monoclinic Cl4CoCs [#14] | r²SCAN+rVV10 | magnetization M: 0.00 μ_B/atom
rhombohedral F3LiMg [#148] | PBE0 | magnetization M: 0.00 μ_B/atom